Simulation summary

We ran r²SCAN-D4//rev-vdW-DF2 on solid Cu4(C3H9O3P)4(O2CCF3)4 (C3H9O3P has SMILES COP(OC)OC) (molecular crystal, space group P-1, 2 formula units per primitive cell, an ordered model of a disordered crystal) (remark: the same calculation in rev-vdW-DF2 missed its lab check on differences between like compounds; melting and decomposition are ignored; this method overstates metal-organics' vapor pressures, on average over tenfold) and found that its log10 of the vapor pressure in Pa (175 °C) is 0.6.

When solid Cr(C7H5F3)(CO)3 (C7H5F3 has SMILES FC(F)(F)c1ccccc1) (P21/c molecular crystal with 4 formula units in the primitive unit cell) is calculated with rev-vdW-DF2 (remark: this method missed its lab check on differences between like compounds; melting and decomposition are ignored; this method overstates metal-organics' vapor pressures, on average over tenfold; a free molecule wasn't fully relaxed; a very soft mode may overstate the entropy and pressure; this functional's sublimation energies depend on the pseudopotentials), the log10 of the vapor pressure in Pa (25 °C) is 0.1, the log10 of the vapor pressure in Pa (75 °C) is 2.5, the log10 of the vapor pressure in Pa (125 °C) is 4.3 and the sublimation temperature at a vapor pressure of 1 Torr is 339 K.

We ran r²SCAN+rVV10//rev-vdW-DF2 on solid Ni(tmeda)(acac)2 (molecular crystal, space group Pc, 2 formula units per primitive cell) (remark: the same calculation in rev-vdW-DF2 missed its lab check on differences between like compounds; melting and decomposition are ignored) and found that its log10 of the vapor pressure in Pa (25 °C) is -3.2, its log10 of the vapor pressure in Pa (50 °C) is -1.6, its log10 of the vapor pressure in Pa (100 °C) is 1.1, its log10 of the vapor pressure in Pa (150 °C) is 3.1 and its sublimation temperature at a vapor pressure of 1 Torr is 398 K.

We ran PBE0-D4//rev-vdW-DF2 on solid Fe(C13H9)(C5H5) (C13H9 has SMILES c1ccc2c(c1)cc1cccc[c-]12) (molecular crystal, space group Cmc21, 2 formula units per primitive cell) (remark: the same calculation in rev-vdW-DF2 missed its lab check on differences between like compounds; melting and decomposition are ignored; this method overstates metal-organics' vapor pressures, on average over tenfold; a very soft mode may overstate the entropy and pressure) and found that its log10 of the vapor pressure in Pa (25 °C) is -1.1, its log10 of the vapor pressure in Pa (75 °C) is 1.4, its log10 of the vapor pressure in Pa (125 °C) is 3.2, its log10 of the vapor pressure in Pa (175 °C) is 4.6 and its sublimation temperature at a vapor pressure of 1 Torr is 367 K.

When solid Re(C5HMe4)O3 (C5HMe4 has SMILES Cc1c(C)c(C)[cH-]c1C) (molecular crystal, space group P21/c) is calculated with PBE0-D4//rev-vdW-DF2 (remark: the same calculation in rev-vdW-DF2 missed its lab check on differences between like compounds; melting and decomposition are ignored; this method overstates metal-organics' vapor pressures, on average over tenfold), the log10 of the vapor pressure in Pa (25 °C) is -3.4, the log10 of the vapor pressure in Pa (125 °C) is 1.6, the log10 of the vapor pressure in Pa (175 °C) is 3.2, the log10 of the vapor pressure in Pa (225 °C) is 4.5 and the sublimation temperature at a vapor pressure of 1 Torr is 413 K.

When solid Cu(C8H23Si3)(C11H20N2) (C8H23Si3 has SMILES CC[Si-]([Si](C)(C)C)[Si](C)(C)C, C11H20N2 has SMILES CC(C)(C)n1[c-][n+](C(C)(C)C)cc1) (P1̄ molecular crystal with 2 formula units in the primitive unit cell) is calculated with r²SCAN-D4//rev-vdW-DF2 (remark: the same calculation in rev-vdW-DF2 missed its lab check on differences between like compounds; melting and decomposition are ignored; this method overstates metal-organics' vapor pressures, on average over tenfold), the log10 of the vapor pressure in Pa (25 °C) is -3.5, the log10 of the vapor pressure in Pa (125 °C) is 2.2, the log10 of the vapor pressure in Pa (175 °C) is 4.1, the log10 of the vapor pressure in Pa (225 °C) is 5.6 and the sublimation temperature at a vapor pressure of 1 Torr is 396 K.

We ran r²SCAN+rVV10//rev-vdW-DF2 on solid Mn(C5H4tBu)2 (P21/c molecular crystal with 2 formula units in the primitive unit cell) (remark: the same calculation in rev-vdW-DF2 missed its lab check on differences between like compounds; melting and decomposition are ignored) and found that its log10 of the vapor pressure in Pa (25 °C) is -2.2, its log10 of the vapor pressure in Pa (50 °C) is -0.7, its log10 of the vapor pressure in Pa (100 °C) is 1.7, its log10 of the vapor pressure in Pa (150 °C) is 3.5 and its sublimation temperature at a vapor pressure of 1 Torr is 384 K.

We ran r²SCAN+rVV10//rev-vdW-DF2 on solid Al2(C6H14NO)2(Me)4 (C6H14NO has SMILES CC(C)N([O-])C(C)C) (crystal of discrete molecules packed in P1̄, 1 f.u. in the primitive cell) (remark: the same calculation in rev-vdW-DF2 missed its lab check on differences between like compounds; melting and decomposition are ignored; a very soft mode may overstate the entropy and pressure) and found that its log10 of the vapor pressure in Pa (25 °C) is -5.0, its log10 of the vapor pressure in Pa (125 °C) is 0.6, its log10 of the vapor pressure in Pa (175 °C) is 2.5, its log10 of the vapor pressure in Pa (225 °C) is 4.0 and its sublimation temperature at a vapor pressure of 1 Torr is 437 K.